DFT results

With r2SCAN meta-GGA, we obtain for AlPO4 (space group P21) a gap slope with pressure of 129 meV/GPa, a calculated gap slope with log volume of -2.01 eV, a calculated least direct gap slope with log volume of -1.69 eV and a hydrostatic bulk modulus of 15.7 GPa. Experiment gives AlPO4 (berlinite, P3121) a bulk modulus of 36 GPa (single crystal, isothermal, pressure derivative assumed 4, static compression).
Calculations on rhombohedral Ag<sub>3</sub>K<sub>3</sub>As<sub>2</sub> (space group R-3m) with r2SCAN+rVV10 yield a gap slope with pressure of -82.6 meV/GPa, a calculated gap slope with log volume of 2.41 eV, a calculated least direct gap slope with log volume of 2.41 eV and a hydrostatic bulk modulus of 29.1 GPa.
Calculations on MnRh2Se4 (space group Fd-3m) with r2SCAN meta-GGA yield a gap slope with pressure of -5.9 meV/GPa, a calculated gap slope with log volume of 0.51 eV, a calculated least direct gap slope with log volume of 0.37 eV, a log moment slope with log volume of 0.26 and a hydrostatic bulk modulus of 87.2 GPa.
Calculations on rhombohedral BiBa<sub>2</sub>SbO<sub>6</sub> (space group R-3) with r2SCAN meta-GGA yield a gap slope with pressure of 18.4 meV/GPa, a calculated gap slope with log volume of -2.43 eV, a calculated least direct gap slope with log volume of -3.73 eV and a hydrostatic bulk modulus of 132 GPa.
Calculations on orthorhombic Ba<sub>2</sub>OI<sub>2</sub> (space group Ibam) with r2SCAN+rVV10 yield a gap slope with pressure of -134 meV/GPa, a calculated gap slope with log volume of 3.67 eV, a calculated least direct gap slope with log volume of 3.02 eV and a hydrostatic bulk modulus of 27.3 GPa.
Calculations on brownmillerite Sr2In2O5 (space group Ima2) with r2SCAN meta-GGA yield a gap slope with pressure of 12.4 meV/GPa, a calculated gap slope with log volume of -1.37 eV, a calculated least direct gap slope with log volume of -1.37 eV and a hydrostatic bulk modulus of 110 GPa.
With r2SCAN meta-GGA, we obtain for monoclinic Mo<sub>6</sub>HfCs<sub>8</sub>O<sub>24</sub> (space group C2/m) a gap slope with pressure of 8.0 meV/GPa, a calculated gap slope with log volume of -0.19 eV, a calculated least direct gap slope with log volume of -0.28 eV and a hydrostatic bulk modulus of 24.2 GPa.
With r2SCAN+U, we obtain for monoclinic V<sub>2</sub>CrFeO<sub>8</sub> (space group C2/m) a gap slope with pressure of -10.9 meV/GPa, a calculated gap slope with log volume of 1.69 eV, a calculated least direct gap slope with log volume of 1.74 eV, a log moment slope with log volume of 0.15 and a hydrostatic bulk modulus of 155 GPa.
With r2SCAN+rVV10, we obtain for monoclinic Na<sub>4</sub>GeSe<sub>4</sub>·14H<sub>2</sub>O (space group C2) a gap slope with pressure of 83.2 meV/GPa, a calculated gap slope with log volume of -1.90 eV, a calculated least direct gap slope with log volume of -2.25 eV and a hydrostatic bulk modulus of 22.8 GPa.
Calculations on triclinic C<sub>4</sub>H<sub>6</sub>N<sub>2</sub>O<sub>7</sub>SSr (space group P-1) with r2SCAN+rVV10 yield a gap slope with pressure of 8.9 meV/GPa, a calculated gap slope with log volume of -0.25 eV, a calculated least direct gap slope with log volume of -0.33 eV and a hydrostatic bulk modulus of 27.8 GPa.
With r2SCAN+rVV10, we obtain for C11H15N3O3 (space group P21) a gap slope with pressure of -59.9 meV/GPa, a calculated gap slope with log volume of 0.69 eV, a calculated least direct gap slope with log volume of 0.75 eV and a hydrostatic bulk modulus of 11.5 GPa.
Calculations on (C2H10N2)Br2 (space group C2/m) with r2SCAN+rVV10 yield a gap slope with pressure of 92.1 meV/GPa, a calculated gap slope with log volume of -1.72 eV, a calculated least direct gap slope with log volume of -1.01 eV and a hydrostatic bulk modulus of 18.6 GPa.
Calculations on monoclinic CuO<sub>2</sub>F<sub>3</sub> (space group P2/m) with r2SCAN+rVV10 yield a gap slope with pressure of 22.5 meV/GPa, a calculated gap slope with log volume of -0.56 eV, a calculated least direct gap slope with log volume of -0.65 eV, a log moment slope with log volume of 0.14 and a hydrostatic bulk modulus of 24.9 GPa.
With r2SCAN meta-GGA, we obtain for rhombohedral tricalcium silicate a gap slope with pressure of -1.5 meV/GPa, a calculated gap slope with log volume of 0.15 eV, a calculated least direct gap slope with log volume of 0.15 eV and a hydrostatic bulk modulus of 106 GPa.
With r2SCAN+rVV10, we obtain for Cs3ZnI5 (space group Pnma, No. 62) a gap slope with pressure of 16.1 meV/GPa, a calculated gap slope with log volume of -0.19 eV, a calculated least direct gap slope with log volume of -0.19 eV and a hydrostatic bulk modulus of 11.9 GPa.
With r2SCAN+rVV10, we obtain for hexagonal MoVTe<sub>4</sub> (space group P-6m2) a gap slope with pressure of -37.7 meV/GPa, a calculated gap slope with log volume of 1.17 eV, a calculated least direct gap slope with log volume of -1.15 eV, a log moment slope with log volume of 0.61 and a hydrostatic bulk modulus of 31.2 GPa.